Ti diffusion along the [12̄10] symmetric tilt boundary with a (101̄1) boundary plane in hcp Ru by GGA-PBEsol (remark: the same calculation in r2SCAN missed its lab check) → segregation energy from its most stable site in bulk Ru (negative if bound) -0.27 eV